First-principles data

Formula & Symmetry & Case & Functional & Remark & avg. 1NN radial relaxation around the defect (+ outward, − inward) [Å] & Displacement d$_{max}$ of the most displaced host atom [Å] \\
\hline
Sr$_{2}$MgCu$_{3}$As$_{4}$ & P$\bar{4}$m2 & neutral vacant As site (site 1 of 3), supercell size: 40 atoms & r²SCAN & - & 0.108 & 0.161 \\
RhAuCu4 & F-43m & neutral Cu-on-Rh antisite, 24-atom cell & r²SCAN & - & -0.011 & 0.071 \\
Nb$_{3}$Mn$_{8}$Si & P3m1 & neutral vacant Mn site (next to 6 Mn), supercell size: 36 atoms & r²SCAN & doubtful & -0.206 & 0.260 \\
Al$_{5}$As$_{3}$Sb$_{2}$ & R3m & neutral vacant As site (site 2 of 3), supercell size: 40 atoms & r²SCAN & - & -0.364 & 1.026 \\